First-principles data

compound & system & method & F-C distance at the transition state (a bond that the reaction breaks) [Å] & lower bound on the transition state's imaginary frequency [cm-1] \\
\hline
WO$_3$(001) (monoclinic phase, bare surface) & etch step COF2(g) → COF (on 1 O) + F (on 1 W) (COF2 breaking its C-F bond), 1.08 nm² supercell & r2SCAN+rVV10 & 1.63 & 332 \\